formula & symmetry & system & method & calculated band gap [eV] \\
\hline
ScInN2 & P3m1 & +3.6% biaxial strain in the (0001) plane & HSE & 1.58 \\